Simulation summary

* HfTiN2 (P4/mmm): PBE DOS within ~0.2 eV of EF 0.413 states/eV per atom, Fermi-surface average of vF 7.334 10⁵ m/s, isotropic shear modulus μ (Hill approximation) 169.4 GPa, modulus of elasticity (Hill average) 419.3 GPa, stiffness matrix element C11 488.4 GPa, stiffness matrix element C12 186.0 GPa